DFT results

Formula	Symmetry	Method	Remark	Result
RhF4	Fdd2, #43	r²SCAN	-	formation energy from the elements -1.65 eV/atom
LaAgTeS	R-3m, #166	r2SCAN+rVV10	without LO-TO splitting	highest optical phonon frequency at Γ 259 1/cm
TiFeRuGe	F-43m, #216	r²SCAN	signs depend on the cell's orientation	piezoelectric matrix element e14 (stress-charge form) 0.10 C/m2
Zn3P2S8	P-4n2	r²SCAN	signs depend on the cell's orientation	piezoelectric modulus d15 0.0 pC/N; piezoelectric modulus d31 -0.1 pC/N